First-principles data

[r2SCAN+rVV10] TaCl5 on anatase TiO2(101) after fluorination to 5.2 terminal and 5.2 bridging F per nm², coverage 0.86 per nm², intact: min. d(Ta–F), adsorbate Ta to surface F = 2.28 angstrom, largest change in d(Ta–Cl) from the free to the adsorbed molecule = 0.066 angstrom